{"formula": "SrO-terminated, hydroxylated and reconstructed tetragonal SrTiO3(001) surface with two-Sr-bridging OH and lattice OH, after exchanging 6.6 OH per nm² for F", "case": "reaction OH(surface) + HF(g) → F(surface) + H2O(g), in-plane supercell area: 1.21 nm2", "xc": "rev-vdW-DF2//r2SCAN+rVV10", "remark": "not checked against measurements", "mean reaction energy (from zero up to this coverage) [eV]": -0.59, "mean reaction energy (from 5.0 per nm² up to this coverage) [eV]": -0.46}
{"formula": "In-Ga-Zn oxide (amorphous, 2:1:3 metal atomic ratio)", "case": "O atom (neighbours Zn at 1.85 Å (which has 4 O), Zn at 1.94 Å (5 O), In at 2.16 Å (4 O); 3.3 Å from the defect) at an O vacancy holding one H (charge -1; as H on metal; the missing O was bonded to 3 In; nearest metals In at 2.1 Å, In at 2.6 Å, In at 2.6 Å, Ga at 2.6 Å and Ga at 3.1 Å)", "xc": "r²SCAN", "remark": "not checked against measurements; a learned potential made the glass; the structure isn't a minimum in HSE06; it may ionize in a larger cell; metals trap two of the electrons, and in HSE06 such forms are almost never as stable as charge +1; without the cell's charged background, about 0.2 eV higher per unit of positive charge; with the core hole its sign may differ", "initial-state O 1s binding-energy shift (relative to its element's mean in the defect-free film) [eV]": -0.67, "initial-state O 1s binding-energy shift (relative to the same atom without the defect) [eV]": -0.34}
{"formula": "N on Si's site with added H near the interface of nitrided SiO2 on 4H-SiC(11-20)", "case": "2.3 Å from interface 1, 4H-SiC side", "xc": "HSE", "remark": "one site in one model; a metastable level; this method missed its lab check", "transition level above valence band of 4H-SiC (-1/-2) [eV]": 2.87}
{"formula": "SiMe3Cl adsorbed on bare 4H-SiC(11-20)", "case": "coverage 0.93 per nm², reacted: split into SiC2H6Cl (on C and Si) and CH3 (on Si), 1 Si-C bond opened", "xc": "RPBE-D3//r2SCAN+rVV10", "remark": "the same calculation in r2SCAN+rVV10 missed its lab check; other products may be lower", "reactive adsorption energy from the gas (negative if exothermic) [eV]": -2.81}
{"formula": "Mg-Nb co-doped m-Hf0.5Zr0.5O2 (P21/c), 6.25 cat% Mg and 12.5 cat% Nb", "case": "stress-free, Hf13Zr13Nb4Mg2O64 SQS supercell, one configuration", "xc": "r2SCAN+rVV10", "mean static permittivity (at fixed strain)": 19.8, "lowest principal static permittivity (at fixed strain)": 16.2, "middle principal static permittivity (at fixed strain)": 20.6, "highest principal static permittivity (at fixed strain)": 22.6}
{"formula": "solid Fe(C6H6O)(CO)3 (C6H6O has SMILES C=c1ccoc1=C)", "case": "molecular crystal, space group P2/c, Z = 4 in the primitive cell", "xc": "rev-vdW-DF2", "density [g/cm³]": 1.683, "lattice constant along the unique axis [Å]": 6.489, "lowest optical phonon wavenumber at Γ [cm-1]": 19}
{"formula": "an adlayer of atomic I on Al-terminated D023-ZrAl3(110)", "case": "1.47 nm² cell", "xc": "r2SCAN+rVV10//rev-vdW-DF2", "remark": "not checked against measurements; the surface itself rearranges; at best metastable in rev-vdW-DF2; may be far too high, as forms that rebuild the surface were set aside", "mean formation energy per adsorbate (7.5 per nm², against I2(g)) [eV]": -1.48}
{"formula": "gas-phase reaction Ru(EtCp)(dmpd) + Si(NH2)4 → Ru(dmpd)(NH2) + Si(NH2)3(cyclo[C(CH2CH3)CHCHCHCH])", "case": "second reactant: a molecular model of an amino group; surface modeled: silicon nitride; dmpd: 2,4-dimethylpentadienyl", "xc": "ωB97X-D3(BJ)", "Ru-N distance (new bond in the first product) [Å]": 1.90, "Ru-N Mayer bond order (new bond in the first product)": 0.91, "Hirshfeld charge on the Ru in the first product [e]": 0.39, "Si-C distance (new bond in the second product) [Å]": 1.92, "Si-C Mayer bond order (new bond in the second product)": 0.85, "Hirshfeld charge on the Si in the second product [e]": 0.45}